Q: What does BEEF-vdW give for a neutral vacant silver site (8-fold site) in Mg<sub>5</sub>Ag<sub>4</sub>Cu (P4/mmm) (periodic cell with 40 atoms)?
A: The density of electronic states g(E) within roughly 0.4 eV on either side of the Fermi level is 0.296 states/eV per atom.

Q: What does DFT-r2SCAN give for Mg substituting for Al in B20 PtAl (P213) (25% Mg)?
A: The density of electronic states g(E) within roughly 0.4 eV on either side of the Fermi level is 0.348 states/eV per atom.

Task: estimate the DFT-r2SCAN result for VMo<sub>4</sub>Ge<sub>3</sub> (C2/c).
Answer: density of electronic states g(E) within roughly 0.4 eV on either side of the Fermi level 0.582 states/eV per atom

Q: What does DFT (LDA) give for Ta<sub>2</sub>CrFe (Fm-3m)?
A: The density of electronic states g(E) within roughly 0.4 eV on either side of the Fermi level is 0.754 states/eV per atom.